Within CCSD(T)//ωB97X-D3(BJ), the gas-phase dipolar dissociation e⁻ + Co(SiH3)(CO) → Co(SiH3)⁻ + CO⁺ + e⁻ (remark: not checked against measurements; a ground state's spin is unsure) is found to have a thermochemical threshold at 0 K of 14.60 eV.